{"compound": "*BH3 + *Cl → *BH2 + *HCl on Mo(321)", "method": "RPBE//rev-vdW-DF2", "remark": "the barrier may be too low, as DFT didn't follow the whole path", "transition-state energy relative to the separately adsorbed reactants [eV]": 2.71}
{"compound": "*RuCl4 + *Si → *RuCl3 + *SiCl on Ru(0001)", "method": "optB88-vdW//rev-vdW-DF2", "remark": "the same calculation in rev-vdW-DF2 missed its lab check; close to its periodic image, so may depend on the cell's size", "transition-state energy relative to the separately adsorbed reactants [eV]": 0.92}